Simulation summary

formula & system & method & remark & electron affinity E(optimized neutral) − E(optimized anion) [eV] & anion vertical detachment energy [eV] \\
\hline
gaseous Nb(SH)4 & name: tetrakis(sulfanyl)niobium & CCSD(T)//ωB97X-D3(BJ) & not checked against measurements; a ground state's spin is unsure & 1.84 & 2.29 \\
gaseous MgCpH & name: (cyclopentadienyl)hydridomagnesium & PBE0-D3(BJ)//ωB97X-D3(BJ) & not checked against measurements; more diffuse functions might bind the anion more; the ion is at best metastable & -0.08 & 0.32 \\